Simulation summary

Crystal; Space group; Functional; Result
Pd₅ZnIn₂; Pbam; DFT (r2SCAN); "electrons per atom (filled shells, In 5p) 2.0; band centre from the Fermi level (filled shells, In 5p) -3.93 eV"
HfIn; P4/mmm; DFT (r2SCAN); "electrons per atom (filled shells, Hf 5d) 3.1; band centre from the Fermi level (filled shells, Hf 5d) -1.80 eV; electrons per atom (filled shells, In 5s) 1.0; band centre from the Fermi level (filled shells, In 5s) -6.39 eV; electrons per atom (filled shells, In 5p) 2.3; band centre from the Fermi level (filled shells, In 5p) -3.20 eV"
C₁₀H₁₃BrO₂; P2₁; r²SCAN+rVV10; "electrons per atom (filled shells, Br 4p) 5.1; band centre from the valence band top (filled shells, Br 4p) -1.75 eV"
Ag₂RuF₆; C2/m; DFT (r2SCAN); "electrons per atom (filled shells, Ag 4d) 9.9; band centre from the valence band top (filled shells, Ag 4d) -1.93 eV; electrons per atom (filled shells, Ru 4d) 5.6; band centre from the valence band top (filled shells, Ru 4d) -3.94 eV; electrons per atom (filled shells, F 2p) 5.6; band centre from the valence band top (filled shells, F 2p) -5.16 eV"
Ag₂CoBr₄; I4̄2m; r²SCAN+U+rVV10; "electrons per atom (filled shells, Ag 4d) 9.9; band centre from the valence band top (filled shells, Ag 4d) -2.10 eV; electrons per atom (filled shells, Co 3d) 7.3; band centre from the valence band top (filled shells, Co 3d) -3.75 eV; electrons per atom (filled shells, Br 4p) 5.5; band centre from the valence band top (filled shells, Br 4p) -2.39 eV"
Rb₂CuI₃; C2/c; r²SCAN+rVV10; "electrons per atom (filled shells, Rb 4p) 6.0; band centre from the valence band top (filled shells, Rb 4p) -11.01 eV; electrons per atom (filled shells, Cu 3d) 9.9; band centre from the valence band top (filled shells, Cu 3d) -1.00 eV; electrons per atom (filled shells, I 5p) 5.6; band centre from the valence band top (filled shells, I 5p) -2.34 eV"
RbCdGeAs₂; P1̄; r²SCAN+rVV10; "electrons per atom (filled shells, Rb 4p) 6.0; band centre from the valence band top (filled shells, Rb 4p) -11.64 eV; electrons per atom (filled shells, Cd 4d) 10; band centre from the valence band top (filled shells, Cd 4d) -8.58 eV; electrons per atom (filled shells, Ge 4s) 1.3; band centre from the valence band top (filled shells, Ge 4s) -8.91 eV"
Ag₃AuI₈; C2/m; r²SCAN+rVV10; "electrons per atom (filled shells, Ag 4d) 9.8; band centre from the Fermi level (filled shells, Ag 4d) -3.70 eV; electrons per atom (filled shells, Au 5d) 9.4; band centre from the Fermi level (filled shells, Au 5d) -4.58 eV; electrons per atom (filled shells, I 5p) 5.3; band centre from the Fermi level (filled shells, I 5p) -2.41 eV"
Y5Ag; P4/mmm; DFT (r2SCAN); "electrons per atom (filled shells, Y 4d) 2.1; band centre from the Fermi level (filled shells, Y 4d) -1.00 eV; electrons per atom (filled shells, Ag 4d) 9.7; band centre from the Fermi level (filled shells, Ag 4d) -5.13 eV"
Sc₃AlB₄; Pmmm; DFT (r2SCAN); "electrons per atom (filled shells, Sc 3d) 1.9; band centre from the Fermi level (filled shells, Sc 3d) -2.25 eV; electrons per atom (filled shells, Al 3p) 2.3; band centre from the Fermi level (filled shells, Al 3p) -2.58 eV; electrons per atom (filled shells, B 2p) 2.6; band centre from the Fermi level (filled shells, B 2p) -3.52 eV"
V₄Rh₅As₅; I4̄; DFT (r2SCAN); "electrons per atom (filled shells, As 4p) 3.7; band centre from the valence band top (filled shells, As 4p) -3.56 eV"
CaNbAl₁₁; C2/m; DFT (r2SCAN); "electrons per atom (filled shells, Nb 4d) 5.0; band centre from the Fermi level (filled shells, Nb 4d) -2.08 eV; electrons per atom (filled shells, Al 3p) 2.1; band centre from the Fermi level (filled shells, Al 3p) -3.91 eV"
Bi₂CuSbO₆; P2₁/c; DFT (r2SCAN); "electrons per atom (filled shells, Bi 6s) 1.8; band centre from the valence band top (filled shells, Bi 6s) -9.54 eV; electrons per atom (filled shells, Bi 6p) 1.3; band centre from the valence band top (filled shells, Bi 6p) -5.06 eV; electrons per atom (filled shells, Cu 3d) 9.7; band centre from the valence band top (filled shells, Cu 3d) -0.81 eV"
Cs₃RbMn₂Cl₉; P3̄m1; r²SCAN+U+rVV10; "electrons per atom (filled shells, Cl 3p) 5.7; band centre from the Fermi level (filled shells, Cl 3p) -2.23 eV"
LaIrAsO; P4/nmm; DFT (r2SCAN); "electrons per atom (filled shells, La 5d) 1.4; band centre from the Fermi level (filled shells, La 5d) -4.63 eV; electrons per atom (filled shells, La 4f) 0.2; band centre from the Fermi level (filled shells, La 4f) -3.65 eV; electrons per atom (filled shells, Ir 5d) 7.9; band centre from the Fermi level (filled shells, Ir 5d) -3.80 eV"
ZrPd₁₅Bi₄; P4/mmm; DFT (r2SCAN); "electrons per atom (filled shells, Bi 6p) 3.0; band centre from the Fermi level (filled shells, Bi 6p) -4.63 eV"
Ba₂Ru₂As₂N; C2/m; DFT (r2SCAN); "electrons per atom (filled shells, As 4p) 3.9; band centre from the Fermi level (filled shells, As 4p) -3.61 eV; electrons per atom (filled shells, N 2p) 4.0; band centre from the Fermi level (filled shells, N 2p) -5.01 eV"
AgC₅O₃NH₄S; C2; r²SCAN+rVV10; "electrons per atom (filled shells, Ag 4d) 9.9; band centre from the valence band top (filled shells, Ag 4d) -1.60 eV; electrons per atom (filled shells, C 2p) 2.7; band centre from the valence band top (filled shells, C 2p) -5.50 eV; electrons per atom (filled shells, O 2p) 4.8; band centre from the valence band top (filled shells, O 2p) -3.78 eV"
Cs₂MnGeCl₆; Fm3̄m; r²SCAN+U+rVV10; "electrons per atom (filled shells, Ge 4p) 1.5; electrons per atom (filled shells, Cl 3p) 5.6; band centre from the valence band top (filled shells, Cl 3p) -2.63 eV"
LiAgV2O4F4; P2/c; DFT (r2SCAN); "electrons per atom (filled shells, Ag 4d) 9.8; band centre from the valence band top (filled shells, Ag 4d) -1.29 eV; electrons per atom (filled shells, V 3d) 2.8; band centre from the valence band top (filled shells, V 3d) -4.26 eV; electrons per atom (filled shells, O 2p) 4.7; band centre from the valence band top (filled shells, O 2p) -3.40 eV"
Yb3B5O12; Pmna; DFT (r2SCAN); "electrons per atom (filled shells, O 2p) 4.9; band centre from the valence band top (filled shells, O 2p) -3.39 eV"
Ba4P2Se; I41/amd; r²SCAN+rVV10; "electrons per atom (filled shells, Ba 5p) 6.0; band centre from the valence band top (filled shells, Ba 5p) -13.20 eV; electrons per atom (filled shells, P 3p) 5.0; band centre from the valence band top (filled shells, P 3p) -0.82 eV; electrons per atom (filled shells, Se 4p) 5.4; band centre from the valence band top (filled shells, Se 4p) -2.51 eV"
Pd₈CuSi₂; Immm; DFT (r2SCAN); "electrons per atom (filled shells, Pd 4d) 9.3; band centre from the Fermi level (filled shells, Pd 4d) -3.00 eV; electrons per atom (filled shells, Cu 3d) 9.8; band centre from the Fermi level (filled shells, Cu 3d) -2.14 eV; electrons per atom (filled shells, Si 3p) 2.6; band centre from the Fermi level (filled shells, Si 3p) -4.52 eV"
C22H14O3; Cc; r²SCAN+rVV10; "electrons per atom (filled shells, C 2p) 2.7; band centre from the valence band top (filled shells, C 2p) -5.01 eV; electrons per atom (filled shells, H 1s) 0.7; band centre from the valence band top (filled shells, H 1s) -6.18 eV; electrons per atom (filled shells, O 2p) 4.2; band centre from the valence band top (filled shells, O 2p) -4.44 eV"